## β-Si3N4 in P63/m, No. 176, complex of substitutional P on the Si site and substitutional P on the Si site, spin state with total moment 0 μB for defect charge 0 and 1 μB for defect charge -1
DFT-r2SCAN results
remark: it has rearranged away from the named sites; one charge is never the lowest (negative U); from an extrapolated curve; such values missed their lab check
reorganization energy in charge state -1, from the optimized geometry of charge state 0: 1.53 eV
mean number of phonons emitted (Huang–Rhys factor) on relaxing in charge state -1 from the charge 0 geometry: 37

## Si, complex of substitutional Bi and substitutional Te, spin state with total moment 1 μB for defect charge +2 and 0 μB for defect charge +1
HISS results
remark: one charge is never the lowest (negative U); it has rearranged away from the named sites; the pair isn't bound at some charges; such values missed their lab check
reorganization energy in charge state +2, from the optimized geometry of charge state +1: 0.48 eV
reorganization energy in charge state +1, from the optimized geometry of charge state +2: 0.53 eV

## Ge, complex of substitutional P and substitutional Sb, spin state with total moment 0 μB for defect charge +2 and 1 μB for defect charge +1
HISS results
remark: one charge is never the lowest (negative U); the pair isn't bound at some charges; such values missed their lab check
reorganization energy in charge state +2, from the optimized geometry of charge state +1: 0.34 eV
mean number of phonons emitted (Huang–Rhys factor) on relaxing in charge state +2 from the charge +1 geometry: 16
effective phonon energy ħΩ in charge state +2, along the +2/+1 configuration coordinate: 22 meV
effective phonon energy ħΩ in charge state +1, along the +2/+1 configuration coordinate: 17 meV
emission linewidth at 0 K for hole capture by the +1 charge state: 0.20 eV

## AlN, substitutional As on the Al site, spin state with total moment 0 μB for defect charge +2 and 1 μB for defect charge +1
DFT-r2SCAN results
remark: one charge is never the lowest (negative U); such values missed their lab check
reorganization energy in charge state +2, from the optimized geometry of charge state +1: 1.38 eV
mean number of phonons emitted (Huang–Rhys factor) on relaxing in charge state +2 from the charge +1 geometry: 17
effective phonon energy ħΩ in charge state +2, along the +2/+1 configuration coordinate: 78 meV
reorganization energy in charge state +1, from the optimized geometry of charge state +2: 1.27 eV
mean number of phonons emitted (Huang–Rhys factor) on relaxing in charge state +1 from the charge +2 geometry: 18
effective phonon energy ħΩ in charge state +1, along the +2/+1 configuration coordinate: 65 meV

## hexagonal La2O3 in P-3m1, Bi on La's site, net spin 1 μB at charge -1 and 0 μB at charge -2
DD-r2SCAN results
remark: one charge is never the lowest (negative U); the same atoms are lower as another defect; such values missed their lab check
reorganization energy in charge state -1, from the optimized geometry of charge state -2: 1.17 eV
mean number of phonons emitted (Huang–Rhys factor) on relaxing in charge state -1 from the charge -2 geometry: 53
effective phonon energy ħΩ in charge state -1, along the -1/-2 configuration coordinate: 18 meV
reorganization energy in charge state -2, from the optimized geometry of charge state -1: 1.26 eV
mean number of phonons emitted (Huang–Rhys factor) on relaxing in charge state -2 from the charge -1 geometry: 48
effective phonon energy ħΩ in charge state -2, along the -1/-2 configuration coordinate: 22 meV

## ZnO, complex of substitutional Ag on the Zn site and a vacancy on the O sublattice, spin state with total moment 1 μB for defect charge +2 and 0 μB for defect charge +1
DFT-HSE06 results
remark: from an extrapolated curve; such values missed their lab check
reorganization energy in charge state +2, from the optimized geometry of charge state +1: 0.81 eV

## alpha-quartz SiO2 in P3221, No. 154, complex of substitutional C on the O site and interstitial K, overall spin moment 2 μB when the defect charge is +1, 1 μB when it is 0, metastable arrangement when it is +1
DFT-r2SCAN results
remark: from an extrapolated curve; such values missed their lab check
reorganization energy in charge state +1, from the optimized geometry of charge state 0: 1.69 eV

## monoclinic ZrO2 in P21/c, interstitial C, net spin 0 μB at charge +2 and 1 μB at charge +1
DFT-HSE06 results
remark: one charge is never the lowest (negative U); such values missed their lab check
reorganization energy in charge state +2, from the optimized geometry of charge state +1: 1.63 eV
mean number of phonons emitted (Huang–Rhys factor) on relaxing in charge state +2 from the charge +1 geometry: 33
effective phonon energy ħΩ in charge state +2, along the +2/+1 configuration coordinate: 46 meV
reorganization energy in charge state +1, from the optimized geometry of charge state +2: 1.24 eV
mean number of phonons emitted (Huang–Rhys factor) on relaxing in charge state +1 from the charge +2 geometry: 24
effective phonon energy ħΩ in charge state +1, along the +2/+1 configuration coordinate: 47 meV

## cubic diamond (C), substitutional Li, spin state with total moment 2 μB for defect charge +1 and 3 μB for defect charge 0
HISS results
remark: the spin is unsure; such values missed their lab check
reorganization energy in charge state +1, from the optimized geometry of charge state 0: 0.18 eV
mean number of phonons emitted (Huang–Rhys factor) on relaxing in charge state +1 from the charge 0 geometry: 1.8
effective phonon energy ħΩ in charge state +1, along the +1/0 configuration coordinate: 98 meV
reorganization energy in charge state 0, from the optimized geometry of charge state +1: 0.18 eV
mean number of phonons emitted (Huang–Rhys factor) on relaxing in charge state 0 from the charge +1 geometry: 1.6
effective phonon energy ħΩ in charge state 0, along the +1/0 configuration coordinate: 108 meV

## InP, substitutional Cr on the In site, spin state with total moment 2 μB for defect charge +1 and 3 μB for defect charge 0
DFT-r2SCAN results
remark: may be a broken-symmetry spin state; such values missed their lab check
reorganization energy in charge state +1, from the optimized geometry of charge state 0: 0.18 eV
mean number of phonons emitted (Huang–Rhys factor) on relaxing in charge state +1 from the charge 0 geometry: 10
effective phonon energy ħΩ in charge state +1, along the +1/0 configuration coordinate: 15 meV
reorganization energy in charge state 0, from the optimized geometry of charge state +1: 0.19 eV
mean number of phonons emitted (Huang–Rhys factor) on relaxing in charge state 0 from the charge +1 geometry: 11
effective phonon energy ħΩ in charge state 0, along the +1/0 configuration coordinate: 16 meV

## baddeleyite-type HfO2, complex of a vacancy on the Hf sublattice and interstitial H, overall spin moment 0 μB when the defect charge is +1, 1 μB when it is 0, metastable arrangement when it is 0
DFT-r2SCAN results
remark: such values missed their lab check
reorganization energy in charge state 0, from the optimized geometry of charge state +1: 3.58 eV

## ordered Hf0.5Zr0.5O2 in Pc, No. 7, substitutional C on the O site, at an O site coordinated by 2 Hf and 2 Zr (mean distance 2.19 Å), magnetic moment 1 μB in charge state -1 and 0 μB in charge state -2
DFT-r2SCAN results
remark: one charge is never the lowest (negative U); such values missed their lab check
reorganization energy in charge state -1, from the optimized geometry of charge state -2: 0.94 eV
mean number of phonons emitted (Huang–Rhys factor) on relaxing in charge state -1 from the charge -2 geometry: 26
effective phonon energy ħΩ in charge state -1, along the -1/-2 configuration coordinate: 29 meV
reorganization energy in charge state -2, from the optimized geometry of charge state -1: 0.97 eV
mean number of phonons emitted (Huang–Rhys factor) on relaxing in charge state -2 from the charge -1 geometry: 26
effective phonon energy ħΩ in charge state -2, along the -1/-2 configuration coordinate: 30 meV

## GaN, complex of substitutional Ca on the Ga site and substitutional Mn on the Ga site, spin state with total moment 2 μB for defect charge +1 and 3 μB for defect charge 0
HISS results
remark: such values missed their lab check
reorganization energy in charge state +1, from the optimized geometry of charge state 0: 0.65 eV
mean number of phonons emitted (Huang–Rhys factor) on relaxing in charge state +1 from the charge 0 geometry: 12
effective phonon energy ħΩ in charge state +1, along the +1/0 configuration coordinate: 50 meV
reorganization energy in charge state 0, from the optimized geometry of charge state +1: 0.82 eV
mean number of phonons emitted (Huang–Rhys factor) on relaxing in charge state 0 from the charge +1 geometry: 15
effective phonon energy ħΩ in charge state 0, along the +1/0 configuration coordinate: 52 meV

## GaAs, complex of substitutional S on the As site and a vacancy on the Ga sublattice, spin state with total moment 2 μB for defect charge 0 and 1 μB for defect charge -1
DFT-r2SCAN results
remark: the spin is unsure; depends on the cell's size; from an extrapolated curve; such values missed their lab check
reorganization energy in charge state 0, from the optimized geometry of charge state -1: 0.04 eV
mean number of phonons emitted (Huang–Rhys factor) on relaxing in charge state 0 from the charge -1 geometry: 3.7

## InGaZnO4 in P2/m, No. 10, complex of substitutional Sn on the In site and substitutional W on the In site, cations ordered, sites In with 6 O at a mean 2.19 Å and In with 6 O at a mean 2.19 Å, net moment 1 μB at charge +3 and 2 μB at charge +2, taken in its metastable configuration at charge +2
DFT-r2SCAN results
remark: the pair isn't bound at some charges; from an extrapolated curve; such values missed their lab check
reorganization energy in charge state +2, from the optimized geometry of charge state +3: 0.78 eV
mean number of phonons emitted (Huang–Rhys factor) on relaxing in charge state +2 from the charge +3 geometry: 17

## alpha-quartz GeO2 in P3121, No. 152, substitutional F on the O site, overall spin moment 1 μB when the defect charge is 0, 0 μB when it is -1, metastable arrangement when it is 0
DFT-HSE06 results
remark: one charge is never the lowest (negative U); it has rearranged away from the named sites; such values missed their lab check
reorganization energy in charge state 0, from the optimized geometry of charge state -1: 2.31 eV
reorganization energy in charge state -1, from the optimized geometry of charge state 0: 2.22 eV